First-principles data

## AlIrMgTi (space group F-43m), lattice fixed to that of TiIrZnAl
GW (G₀W₀@r2SCAN) results
calculated VBM–CBM gap: 1.41 eV

## As₅Ga₅InSb (space group P3m1)
vdW-DF3-opt1 results
calculated VBM–CBM gap: 0.00 eV

## Co₂PdPt₅ (space group I4/mmm)
PBEsol+DMFT results
calculated VBM–CBM gap: 0.00 eV

## AuCaGe₂Pt (space group I-4m2)
HSE12s+SOC results
calculated VBM–CBM gap: 0.00 eV